1. Al₅Co₂NiRu₂, thin (112̄0)-oriented layer, ~8 Å thick, indexed on the ordered crystal's axes, outermost Al replaced by Cu: HISS (remark: doubtful) work function 4.44 eV
2. fluorite-type cobalt disilicide [Fm3̄m, no. 225], cobalt-site arsenic, substitution level 1/8: DFT (PBEsol) substitution energy 2.81 eV
3. Cs₂UBr₆ (cesium hexabromouranate(IV)) [Fm3̄m, no. 225], (111) surface plane, 19.1 Å thin film: DFT (PBEsol) (remark: doubtful: the run may have ended in a false, metastable or unconverged electronic or spin state) surface energy per unit area 0.08 J/m2
4. GaMg₂N₄P [Pmn2₁, no. 31]: r2SCAN+D3(BJ)-ATM mean atomic volume 10.9 Å^3/atom